{"compound": "(001) silicon with a nitrided SiO2 dielectric", "system": "Si atom (bonded to 1 H at 1.50 Å, 1 N at 1.75 Å and 2 Si at 2.33 to 2.35 Å; bonded to the added H; 1.3 Å into the Si from the interface) at a regular Si-Si bond with added 2 H (charge 0; 1.3 Å into the Si from the interface) in a stack", "method": "HSE06 ΔSCF", "remark": "atoms' shifts narrowly missed their lab check; one small model of the interface; the frozen core made Si's shifts 12% too large in test molecules", "core-level Si 2p binding-energy shift (relative to the mean line inside the Si without the defect) [eV]": 0.81}
{"compound": "c-elemental silicon", "system": "Sb(Si)–Se(Si), charge +1, atom: Si with 3 Si at 2.34 to 2.35 Å and 1 Se at 2.40 Å, 2.4 Å from the defect", "method": "PBEsol ΔSCF on r2SCAN geometries", "remark": "such values missed their lab check; one k-point can split like atoms by about 0.3 eV; the frozen core may make Si's shifts 10 to 20% too large", "core-level Si 2p binding-energy shift (relative to the perfect crystal) [eV]": 0.87}